First-principles data

Within RPBE on r2SCAN geometries, vacancy-mediated migration of rhodium in hexagonal vanadium mononitride (P-6m2) (V-site substitutional–vacancy pair, vacancy also on the V site) (remark: not checked against measurements) is found to have a solute-vacancy binding energy (positive if they attract) of 0.70 eV. Within RPBE on r2SCAN geometries, vacancy-mediated migration of beryllium in cubic ruthenium monosilicide (Pm-3m) (substituting for Ru, as a complex with a vacant Ru site) (remark: not checked against measurements) is found to have a solute-vacancy binding energy (positive if they attract) of 0.10 eV. Within PBEsol on r2SCAN geometries, vacancy-mediated migration of cadmium in cubic RuTi (Pm-3m) (substituting for Ru, as a complex with a vacant Ru site) (remark: not checked against measurements) is found to have a solute-vacancy binding energy (positive if they attract) of 0.09 eV.